First-principles data

Q: What does r2SCAN give for Ti on C's site in 4H-SiC (space group P63mc) (on the 2b site with 4 Si neighbours at a mean 1.88 Å) (remark: the spin is unsure)?
A: The local moment on the Ti atom (charge -1, in its PAW sphere) is 0.22 μB.

Task: estimate the r2SCAN result for the point defect Tiᵢ in cubic MgO (space group Fm3̄m) (remark: the spin is unsure; a lower state may be missing).
Answer: local moment on the Ti atom (charge 0, in its PAW sphere) 1.60 μB

Q: What does r2SCAN give for the point defect Ti_Ge in quartz-type GeO₂ (remark: this charge state isn't settled)?
A: The local moment on the Ti atom (charge +3, in its PAW sphere) is -0.06 μB.

Q: What does r2SCAN+rVV10 give for the point defect Tiᵢ in trigonal Te (space group P3₁21) (remark: the spin is unsure; a lower state may be missing; this charge state isn't settled)?
A: The local moment on the Ti atom (charge +3, in its PAW sphere) is 0.64 μB and the local moment on the Ti atom (charge +1, in its PAW sphere) is 0.67 μB.

Task: estimate the r2SCAN result for the point defect Tiᵢ in monoclinic Al₇InN₈ (space group Cm) (alloy with ordered site occupancies) (remark: the spin is unsure; a lower state may be missing).
Answer: local moment on the Ti atom (charge +1, in its PAW sphere) 1.93 μB